First-principles data

anhydrite (calcium sulfate), (0 0 1) surface, top layer O, then CaSO<sub>2</sub>
functional: r2SCAN
outer atoms move out from slab middle (O): 0.00 Å